{"formula": "trigonal PbRuTeO6", "sg": "P312, No. 149", "xc": "SOGGA", "mean atomic volume [Å^3/atom]": 14.0}
{"formula": "monoclinic SrCaMgTeO6", "sg": "Cm, No. 8", "xc": "optPBE-vdW", "mean atomic volume [Å^3/atom]": 12.5}
{"formula": "MgZnO2", "sg": "P4/mmm", "case": "at 15 GPa", "xc": "PBEsol+D3", "mean atomic volume [Å^3/atom]": 8.7}
{"formula": "tetragonal Cs2MgPbSe4", "sg": "I-42m, No. 121", "xc": "r2SCAN meta-GGA", "mean atomic volume [Å^3/atom]": 34.1}
{"formula": "rhombohedral CsAuF6", "sg": "R-3m, No. 166", "case": "-1% biaxial strain in the (0001) plane", "xc": "PBE0-1/3+SOC", "mean atomic volume [Å^3/atom]": 19.3}
{"formula": "tetragonal CuAuAgIn", "sg": "I-4m2, No. 119", "xc": "MACE-MPA-0 (machine-learned potential)", "mean atomic volume [Å^3/atom]": 17.4}
{"formula": "rhombohedral SrLaPSe", "sg": "R3m, No. 160", "case": "+1.6% biaxial strain in the (0001) plane", "xc": "DFT (PBEsol)", "mean atomic volume [Å^3/atom]": 28.9}
{"formula": "rhombohedral ordered Hg0.4Zn0.6S", "sg": "R3m, No. 160", "case": "+2% uniaxial strain along [11-20]", "xc": "SevenNet-l3i5 (machine-learned potential)", "mean atomic volume [Å^3/atom]": 23.0}
{"formula": "SrMg5", "sg": "P6/mmm", "xc": "r2SCAN meta-GGA", "mean atomic volume [Å^3/atom]": 27.8}
{"formula": "orthorhombic CaPd2AsP3", "sg": "Imm2, No. 44", "xc": "PET-MAD-S 1.6 (machine-learned potential)", "mean atomic volume [Å^3/atom]": 19.9}
{"formula": "tetragonal SrRuP", "sg": "P4/nmm, No. 129", "xc": "DFT (PBEsol)", "mean atomic volume [Å^3/atom]": 23.4}
{"formula": "hexagonal ZrC2", "sg": "P6/mmm, No. 191", "xc": "DFT-LDA", "mean atomic volume [Å^3/atom]": 9.0}
{"formula": "rhombohedral La3FeBi", "sg": "R3m, No. 160", "case": "-1% biaxial strain in the (0001) plane", "xc": "r2SCAN meta-GGA", "mean atomic volume [Å^3/atom]": 28.9}
{"formula": "tetragonal CsZn4Bi3", "sg": "P4/mmm, No. 123", "xc": "r2SCAN meta-GGA", "mean atomic volume [Å^3/atom]": 29.9}
{"formula": "rhombohedral ordered IrAsTe0.75Se0.25", "sg": "R3, No. 146", "xc": "vdW-DF2", "mean atomic volume [Å^3/atom]": 22.0}
{"formula": "monoclinic Cs2CdZn2O4", "sg": "C2/m, No. 12", "xc": "MACE-MPA-0+D3(BJ) (machine-learned potential)", "mean atomic volume [Å^3/atom]": 17.6}
{"formula": "orthorhombic PtSi2", "sg": "Pnnm, No. 58", "xc": "DFT (PBEsol)", "mean atomic volume [Å^3/atom]": 15.8}
{"formula": "orthorhombic ordered Sn0.1Si0.5Ge0.4", "sg": "Imm2, No. 44", "xc": "DFT (PBEsol)", "mean atomic volume [Å^3/atom]": 22.3}
{"formula": "monoclinic SnGe6C", "sg": "Pm, No. 6", "xc": "SOGGA11", "mean atomic volume [Å^3/atom]": 20.8}
{"formula": "monoclinic AcCuF6", "sg": "C2/m, No. 12", "case": "at 5 GPa", "xc": "DFT (PBEsol)", "mean atomic volume [Å^3/atom]": 12.0}
{"formula": "tetragonal ordered Hf0.25Zr0.5Ti0.25O2", "sg": "I-42m, No. 121", "case": "-1% biaxial strain in the (001) plane", "xc": "HSE06 hybrid DFT", "mean atomic volume [Å^3/atom]": 10.8}
{"formula": "tetragonal SnPbSeTe", "sg": "P4/nmm, No. 129", "xc": "DFT-LDA", "mean atomic volume [Å^3/atom]": 28.8}
{"formula": "SrMgSb", "sg": "I4/mmm", "case": "at 8 GPa", "xc": "DFT (PBEsol)", "mean atomic volume [Å^3/atom]": 25.0}
{"formula": "rhombohedral Pb2LaTaO6", "sg": "R-3, No. 148", "xc": "r2SCAN+rVV10", "mean atomic volume [Å^3/atom]": 15.3}